Computed values

According to DFT (r2SCAN), SrGe2Si2 (space group P-3m1) has a mass density of 4.189 g/cm3, an average distance from each atom to its closest neighbor of 2.604 angstrom, a unit-cell parameter a of 4.388 angstrom, a lattice constant c of 6.872 angstrom and a mean Ge-site bond distance (CN = 4) of 2.541 angstrom.
According to DFT-PBEsol, Pb3Zr3In2N2 (space group P-4m2) has a mass density of 8.568 g/cm3, an average distance from each atom to its closest neighbor of 2.477 angstrom, a unit-cell parameter a of 4.242 angstrom, a lattice constant c of 12.42 angstrom and a mean Pb-site bond distance (CN = 2) of 2.722 angstrom.
According to PBE+D3(BJ), monoclinic TaWS2Se2 (space group Pm) has a mass density of 8.376 g/cm3, an average distance from each atom to its closest neighbor of 2.477 angstrom, a unit-cell parameter a of 5.691 angstrom, a lattice parameter b of 3.286 angstrom, a lattice constant c of 12.44 angstrom and a β (conventional cell) of 90.01 °.
In experiments on Be12Ta (I4/mmm), the density is 4.18 g/cm³ (X-ray density). According to DFT-PBEsol, Be12Ta (space group I4/mmm) has a mass density of 4.281 g/cm3, an average distance from each atom to its closest neighbor of 2.163 angstrom and a mean Ta-site bond distance (CN = 20) of 2.680 angstrom.
At the DFT-PBEsol level, orthorhombic B2AlN3 (space group Imm2) shows a mass density of 3.461 g/cm3, an average distance from each atom to its closest neighbor of 1.614 angstrom, a unit-cell parameter a of 2.716 angstrom, a lattice parameter b of 8.175 angstrom, a lattice constant c of 3.916 angstrom and an average distance from the N site to its first coordination shell of 1.602 angstrom.
At the DFT-PBEsol level, hexagonal HfSiC2 (space group P63mc) shows a mass density of 7.380 g/cm3, an average distance from each atom to its closest neighbor of 1.945 angstrom, a unit-cell parameter a of 3.342 angstrom, a lattice constant c of 10.73 angstrom and a mean Hf-site bond distance (CN = 4) of 2.113 angstrom.
When NbC (cubic, Fm-3m) is measured, the density is 7.82 g/cm³ (298 K). According to DFT-PBEsol, hexagonal NbC (space group P63/mmc) has a mass density of 7.512 g/cm3, an average distance from each atom to its closest neighbor of 2.267 angstrom, a unit-cell parameter a of 3.116 angstrom, a lattice constant c of 5.516 angstrom and a mean C-site bond distance (CN = 6) of 2.267 angstrom.
According to DFT-PBE, rhombohedral ordered In0.6Ga0.4As0.4Sb0.6 (space group R3m) has a mass density of 5.290 g/cm3, an average distance from each atom to its closest neighbor of 2.691 angstrom, a unit-cell parameter a of 4.454 angstrom, a lattice constant c of 54.76 angstrom and a mean Ga-site bond distance (CN = 4) of 2.646 angstrom.
According to PBE+D3(BJ), InGa3S4 (space group P3m1) has a mass density of 4.136 g/cm3, an average distance from each atom to its closest neighbor of 2.401 angstrom, a unit-cell parameter a of 3.668 angstrom, a lattice constant c of 31.16 angstrom and a mean S-site bond distance (CN = 3) of 2.401 angstrom.
According to DFT-PBE, monoclinic ordered Si2.5Ge0.5P4 (space group Pm) has a mass density of 2.566 g/cm3, an average distance from each atom to its closest neighbor of 2.253 angstrom, a unit-cell parameter a of 9.652 angstrom, a lattice parameter b of 3.649 angstrom, a lattice constant c of 9.678 angstrom and a β (conventional cell) of 118.9 °.
As measured, GdNi2Ge2 (I4/mmm) has a = 4.063, c = 9.783 Å (CeAl2Ga2 type). At the DFT-PBE level, tetragonal GdNi2Ge2 (space group I4/mmm) shows a mass density of 8.440 g/cm3, an average distance from each atom to its closest neighbor of 2.526 angstrom, a unit-cell parameter a of 4.098 angstrom, a lattice constant c of 9.839 angstrom and a mean Gd-site bond distance (CN = 16) of 3.184 angstrom.
According to r²SCAN+D3(BJ), InB3N2P2 (space group Cm) has a mass density of 3.752 g/cm3, an average distance from each atom to its closest neighbor of 1.673 angstrom, a unit-cell parameter a of 16.50 angstrom, a lattice parameter b of 2.593 angstrom, a lattice constant c of 5.085 angstrom and a β (conventional cell) of 105.3 °.
At the rVV10 level, trigonal Ge2SbGaTe5 (space group P3m1) (P3m1 order with 10% unlike pairs) shows a mass density of 5.947 g/cm3, an average distance from each atom to its closest neighbor of 2.929 angstrom, a unit-cell parameter a of 4.241 angstrom and a lattice constant c of 34.94 angstrom.
According to DFT (r2SCAN), Sn6S3SeTe2 (space group C2/m) has a mass density of 5.717 g/cm3, an average distance from each atom to its closest neighbor of 2.861 angstrom, a unit-cell parameter a of 22.38 angstrom, a lattice parameter b of 4.253 angstrom, a lattice constant c of 7.312 angstrom and a β (conventional cell) of 107.5 °.
As measured, NbN (δ, cubic, Fm-3m) has a density of 8.3 g/cm³. At the DFT-PBE level, NbN (space group I41md) shows a mass density of 8.116 g/cm3, an average distance from each atom to its closest neighbor of 2.224 angstrom, a unit-cell parameter a of 2.910 angstrom, a lattice constant c of 10.33 angstrom and a mean N-site bond distance (CN = 6) of 2.239 angstrom.
According to DFT-PBEsol, tetragonal Ag2Sb (space group P4/nmm) has a mass density of 9.242 g/cm3, an average distance from each atom to its closest neighbor of 2.804 angstrom, a unit-cell parameter a of 4.248 angstrom, a lattice constant c of 6.720 angstrom and an average distance from the Ag site to its first coordination shell of 2.928 angstrom.